{"formula": "orthorhombic SrCaScAg4Ge3", "sg": "I212121, No. 24", "xc": "HSE06", "density of states within about 0.4 eV of the Fermi level [states/eV per atom]": 0.355}
{"formula": "cubic NbIr3", "sg": "Pm-3m, No. 221", "case": "Al-for-Nb substitution, 1 out of 8", "xc": "HSE06", "density of states within about 0.4 eV of the Fermi level [states/eV per atom]": 0.276}